First-principles data

crystal; symmetry; theory; result
BaPd2Si; Cmcm; r²SCAN; "mean Bader atomic volume of barium 27.9 Å^3; mean Bader atomic volume of palladium 23.2 Å^3; mean Bader atomic volume of silicon 16.1 Å^3"
Rb3PaU2Te6; C2/m, No. 12; r2SCAN+rVV10; "mean Bader atomic volume of rubidium 29.6 Å^3; mean Bader atomic volume of protactinium 24.5 Å^3; mean Bader atomic volume of uranium 24.9 Å^3; mean Bader atomic volume of tellurium 48.7 Å^3"